Task: estimate the DFT (r2SCAN) result for tetragonal TiO$_2$ (space group P4$_2$/mnm, no. 136) (rutile-type, (001)[010] shear, all other stress components relaxed) (remark: this method missed its lab check; in r2SCAN an instability sets in before the peak).
Answer: ideal shear strength (first maximum of the true stress) 34.9 GPa and ratio of ideal shear strength to shear modulus 0.272

Task: estimate the binary-encounter-Bethe (BEB) theory on G0W0 levels//ωB97X-D3(BJ) result for gaseous FeBr(CO)3 (name: bromotricarbonyliron) (remark: not checked against measurements; a ground state's spin is unsure).
Answer: maximum total electron-impact ionization cross section 16.7 Å² and peak position of the electron-impact ionization cross section 90 eV

Task: estimate the r²SCAN molecular dynamics result for a primary knock-on molybdenum atom in MoS$_2$ (2H stacking, CN = 6 (S), N = 150 atoms, T = 0 K, lattice from r2SCAN+rVV10, recoil tilted ~3° from [0001], 48° from the vector to a bonded atom, impact parameter b = 0.2 Å for the S 4.7 Å downrange, E$_{PKA}$ = 15.7 eV, single run).
Answer: PKA displacement at t = 7.09 fs 0.39 angstrom, PKA displacement at t = 9.24 fs 0.50 angstrom, PKA displacement at t = 13.87 fs 0.72 angstrom, PKA displacement at t = 22.34 fs 1.04 angstrom, PKA displacement at t = 32.88 fs 1.33 angstrom and PKA displacement at t = 44.96 fs 1.61 angstrom

Task: estimate the PBE0-D3(BJ) on r²SCAN+rVV10 geometries result for the reaction Sn-O + HCl → Sn-Cl + H-O of one molecule with one Sn-O bond in vitreous SnO$_2$ (scissile bond of 1.97 Å chosen to give a low-energy product, attacked Sn center 5-fold coordinated by O, departing O 2-fold by Sn with a bond angle of 142°) (remark: a learned potential made the glass; the molecule falls apart with no barrier; the attacked bond doesn't fully break).
Answer: calculated E$_g$(Γ) of the product cell 3.05 eV